DFT (r2SCAN) gives BeZnSeTe (No. 25) (+1% uniaxial strain along [001]) an E_strained − E_unstrained of 0.453 meV/atom and a longitudinal stress in uniaxial tension (+) or compression (−) of 0.673 GPa.
PET-OMat-S (machine-learned potential) gives HfZrGe2O8 (No. 119) (-3% biaxial strain in the (100) plane) an E_strained − E_unstrained of 32.78 meV/atom and an avg. in-plane stress (+ = tension) of -15.47 GPa.
DFT (r2SCAN) predicts that MgZn3Se3Te (No. 156) (-0.5% biaxial strain in the (11-20) plane) has an E_strained − E_unstrained of 0.385 meV/atom and an avg. in-plane stress (+ = tension) of -0.494 GPa.
non-SCC DFTB (tight binding) gives coesite (SiO2) (-1% biaxial strain in the (010) plane) an E_strained − E_unstrained of 1.683 meV/atom and an avg. in-plane stress (+ = tension) of -2.450 GPa.
DFT (PBEsol) predicts that Ga2AlN3 (I-4m2) (-0.75% biaxial strain in the (110) plane) has an E_strained − E_unstrained of 1.190 meV/atom and an avg. in-plane stress (+ = tension) of -2.010 GPa.
rVV10 gives YHBrI (No. 186) (+1% uniaxial strain along [0001]) an E_strained − E_unstrained of 0.253 meV/atom and a longitudinal stress in uniaxial tension (+) or compression (−) of 0.328 GPa.
rev-vdW-DF2 predicts that ordered GaTe0.5Se0.5 (No. 160) (-1.5% biaxial strain in the (0001) plane) has an E_strained − E_unstrained of 4.039 meV/atom and an avg. in-plane stress (+ = tension) of -1.415 GPa.
r2SCAN+D3(BJ) gives CdI2-type SiS2 (No. 164) (+3% biaxial strain in the (0001) plane) an E_strained − E_unstrained of 24.45 meV/atom and an avg. in-plane stress (+ = tension) of 6.812 GPa.
DFT (r2SCAN) gives alpha-Zn2V2O7 (+3% biaxial strain in the (001) plane) an E_strained − E_unstrained of 7.320 meV/atom and an avg. in-plane stress (+ = tension) of 3.006 GPa.
PET-OMat-S+D3(BJ) (machine-learned potential) gives marcasite-type RuAs2 (+1% uniaxial strain along [001]) an E_strained − E_unstrained of 1.105 meV/atom and a longitudinal stress in uniaxial tension (+) or compression (−) of 2.046 GPa.
DFT (PBEsol) gives Cs2SrF4 (No. 139) (-1% biaxial strain in the (001) plane) an E_strained − E_unstrained of 1.079 meV/atom and an avg. in-plane stress (+ = tension) of -0.756 GPa.
MACE-MPA-0 (machine-learned potential) predicts that Mg2Hg2Se3Te (No. 160) (-1% biaxial strain in the (11-20) plane) has an E_strained − E_unstrained of 1.265 meV/atom and an avg. in-plane stress (+ = tension) of -0.658 GPa.
DFT (r2SCAN) predicts that Sn2GeSe3 (No. 156) (+1.6% biaxial strain in the (11-20) plane) has an E_strained − E_unstrained of 2.561 meV/atom and an avg. in-plane stress (+ = tension) of 0.940 GPa.
r2SCAN+rVV10 predicts that SrCaAuSb (No. 216) (+0.75% uniaxial strain along [100]) has an E_strained − E_unstrained of 0.245 meV/atom and a longitudinal stress in uniaxial tension (+) or compression (−) of 0.391 GPa.
r2SCAN+D4+SOC gives RbMgH2F (P4/mmm) (+1.5% uniaxial strain along [110]) an E_strained − E_unstrained of 0.815 meV/atom and a longitudinal stress in uniaxial tension (+) or compression (−) of 1.269 GPa.
DFT (PBEsol) gives chalcopyrite-type ZnSiP2 (+0.8% uniaxial strain along [100]) an E_strained − E_unstrained of 0.362 meV/atom and a longitudinal stress in uniaxial tension (+) or compression (−) of 0.827 GPa.